compound & symmetry & case & method & maximum first-shell bond length around tantalum [Å] & volume change [%] \\
\hline
AsTaO4 & Cmmm & at 1.5 GPa & GGA-PBEsol & 2.018 & -0.881 \\